1. Zr$_2$Ti$_2$PbGa in I4mm, No. 107: MACE-MPA-0 (machine-learned potential) lowest ω$_{opt}$(Γ) (< 0 if imaginary) 71.72 1/cm
2. Hg$_3$SSe$_2$ in P31m, No. 157: DFT (PBEsol) (remark: without LO-TO splitting) highest optical phonon frequency at Γ 257 1/cm
3. RbPbSbBr$_2$Cl$_4$ in C2, No. 5: PET-MAD-S 1.6 (machine-learned potential) highest Gamma-point phonon wavenumber of the calculated cell 228.9 1/cm, mixing enthalpy with respect to P312 RbPbSbCl$_6$ and P312 RbPbSbBr$_6$ -2.482 meV/atom
4. CaAg3B in P-6m2: DFT (PBEsol) (remark: without LO-TO splitting) highest optical phonon frequency at Γ 358 1/cm
5. Sr4NiPtZn2N2 in I4/mmm: r2SCAN meta-GGA theoretical density 5.809 g/cm^3, ⟨d$_{NN}$⟩ 2.465 Å, lattice constant a 7.661 Å, cell parameter along the c axis 7.434 Å, average distance from Ni to its 2 nearest neighbors 1.762 Å, average distance from Pt to its 2 nearest neighbors 1.955 Å
6. TaCu$_2$ in Immm, No. 71: DFT (PBEsol) (remark: without LO-TO splitting) highest optical phonon frequency at Γ 215 1/cm
7. Nb4InGa in C2/m: WC density of states N(E) averaged over approximately E$_F$ ± 0.2 eV 0.961 states/eV per atom
8. LiTaIrIn in F$\bar{4}$3m, No. 216: DFT (PBEsol) m$_h$* (harmonic average over directions) 0.317 m_0, G$_{VRH}$ 82.40 GPa, VRH-averaged elastic modulus E 214.4 GPa, elastic stiffness c11 247.9 GPa, elastic stiffness c12 145.1 GPa